Calculated properties

crystal	symmetry	system	theory	remark	substitution energy [eV]
La<sub>2</sub>ScRh<sub>4</sub>Ge<sub>3</sub>	C222	Ge-site Sb (8-fold site), 1 in 9	r2SCAN	-	-0.4
cubic SnTe	-	Te-site I, 1 in 16	r2SCAN+SOC	doubtful	0.5
WC-type NbN	P-6m2	Pt substituting for Nb, 1 in 18	r2SCAN+SOC	-	5.0
AuSb<sub>2</sub>S<sub>2</sub>	P-1	Au-site Cd, 1 in 6	BEEF-vdW	doubtful: it includes the strain energy of another functional's geometry	0.3
SrCu<sub>2</sub>O<sub>3</sub>	Cmmm	O-site F (3-fold site), 1 in 18	SevenNet-0 (machine-learned potential)	-	-1.0
Cu<sub>17</sub>In<sub>2</sub>	R-3m	Cu-site Li (14-fold site), 1 in 34	SevenNet-0 (machine-learned potential)	-	-0.5
Sr2Pt4Ga3Si	C222	Zn substituting for Ga (4-fold site), 1 in 9	SOGGA	doubtful: it includes the strain energy of another functional's geometry	0.5
TiMo<sub>5</sub>IrAg	Pmm2	Ag-site Pt, 1 in 4	HSE06	-	-2.5
CaLa<sub>4</sub>Se<sub>5</sub>	I4/m	Se-site Cl (next to 1 Ca and 5 La), 1 in 15	r2SCAN+D3(BJ)	-	0.8
Ag<sub>2</sub>TeSe<sub>4</sub>	Pbam	Te-site Nb, 1 in 4	r2SCAN	-	-2.7
TiPtS<sub>4</sub>	P-3m1	Pt-site Rh, 1 in 6	MACE-MPA-0+D3(BJ) (machine-learned potential)	-	-0.2
CsReF<sub>8</sub>	P4/nmm	Cs-site Rb, 1 in 4	r2SCAN+SOC	-	0.2
wollastonite-type CaGeO<sub>3</sub>	-	Ge-site Bi (site 2 of 3), 1 in 6	r2SCAN	-	4.0
monoclinic Ba<sub>2</sub>BiTaO<sub>6</sub>	-	Ta-site Ru, 1 in 4	PET-OMat-S (machine-learned potential)	-	7.2
Y6In2CO	Fm-3m	B substituting for O, 1 in 4	MACE-MPA-0 (machine-learned potential)	-	6.4
Mg<sub>2</sub>Co<sub>2</sub>Ge	C2/m	Ge-site Zn, 1 in 6	LDA	doubtful: it includes the strain energy of another functional's geometry	0.5